Simulation summary

r²SCAN+rVV10 predicts that orthorhombic Al2CS in Pna2_1 has a net magnetic moment μ of 0.00 μB per atom.